Pb2Bi2S3Po2 (P-3m1) / r2SCAN+rVV10 / electron effective mass: 0.09 electron masses
TlKO (#12) / PBEsol / electron effective mass: 0.39 electron masses
ordered Cd0.5Zn0.5Se0.875Te0.125 (#25) / PBEsol+D3 / electron effective mass: 0.07 electron masses
Ag3KCs2O6 (#12), on the lattice of KRb2Ag3O6 / PBEsol / electron effective mass: 0.67 electron masses
AgGaS2 (silver thiogallate) (#156), +3% uniaxial strain along [11-20] / HSE06 (remark: doubtful: the cells may differ in a second way, such as a distortion that only some of them made, so their differences needn't come from the stated change) / electron effective mass: 0.44 electron masses
Ag2HfSeO6 (R3) / r2SCAN / electron effective mass: 0.37 electron masses
C6Cl2N4S2 (P21/c), at 6 GPa / r2SCAN+D3(BJ) / electron effective mass: 1.20 electron masses
BaGa2In2O7 (R32) / vdW-DF-cx / electron effective mass: 0.44 electron masses
Si2HCl5 (P21/c), +3.6% uniaxial strain along [001] / LDA / electron effective mass: 2.34 electron masses
K2CsAsO4 (#121), +1% uniaxial strain along [110], other dimensions held / HSE06 / electron effective mass: 0.43 electron masses
Sc2Se3 (scandium(III) selenide) (#70) / PBEsol (remark: doubtful) / electron effective mass: 0.36 electron masses
PbGe7SeTe7 (Cm) / r2SCAN / electron effective mass: 0.29 electron masses